{"compound": "Cs2MnSe2O6", "space_group": "R-3m", "method": "PBE+U", "length of lattice vector a [Å]": 5.823, "lattice parameter c [Å]": 21.39}
{"compound": "Co-Al compound CoAl2", "space_group": "P-3m1, no. 164", "system": "P = 2 GPa", "method": "GGA-PBEsol", "length of lattice vector a [Å]": 2.743, "lattice parameter c [Å]": 6.038, "volumetric mass density [g cm⁻³]": 4.766, "mean nearest-neighbour (NN) spacing [Å]": 2.419, "minimum first-shell distance around Co [Å]": 2.419, "d_max from Co to its first coordination shell [Å]": 2.419}
{"compound": "zirconium titanium nitride ZrTiN2", "space_group": "C2/m, no. 12", "method": "r2SCAN meta-GGA", "length of lattice vector a [Å]": 10.38, "b [Å]": 3.133, "lattice parameter c [Å]": 5.444, "volumetric mass density [g cm⁻³]": 6.362, "mean nearest-neighbour (NN) spacing [Å]": 2.161, "β (conventional cell) [°]": 99.98}
{"compound": "Al2Ga2GeO8", "space_group": "C2/m, no. 12", "system": "-2.4% [001] uniaxial strain", "method": "GGA-PBE", "length of lattice vector a [Å]": 12.20, "b [Å]": 3.019, "lattice parameter c [Å]": 9.156, "volumetric mass density [g cm⁻³]": 4.662, "mean nearest-neighbour (NN) spacing [Å]": 1.821, "minimum first-shell distance around O [Å]": 1.765}